HSE06 hybrid DFT run on TaNbCrFe(110) (No. 99), 4.3 Å slab finished: magnetic moment = 0.80 μB/atom
rVV10 run on TlCrO₂Cl₂ (No. 25) finished: magnetic moment = 0.50 μB/atom
HSE06+D3(BJ) run on HfVS₂Se₂ (No. 12), 2D sheet, 1-layer (remark: doubtful: the cells may be in different spin or electronic states, so their differences needn't come from the stated change) finished: magnetic moment = 0.17 μB/atom
HISS run on Co₃Cu(11-20) (No. 166), 6.1 Å slab (remark: doubtful: the cells may be in different spin or electronic states, so their differences needn't come from the stated change) finished: magnetic moment = 1.48 μB/atom
r2SCAN meta-GGA run on Fe₃Pt(100) (No. 139), 7.3 Å slab finished: magnetic moment = 2.39 μB/atom
r²SCAN+rVV10 run on MnAu₂Ag₆(100) (No. 12), 11.7 Å slab finished: magnetic moment = 0.48 μB/atom
HSE06 hybrid DFT run on Fe₂Zr₃Si₄, film, in (010) orientation,, about 8 Å thick, orientation given in the ordered crystal's axes, with manganese in place of the outermost iron finished: magnetic moment = 0.66 μB/atom
DFT (PBEsol) run on gadolinium orthovanadate, film, in (100) orientation,, thickness ~7 Å, S replacing the outermost O atoms finished: magnetic moment = 1.17 μB/atom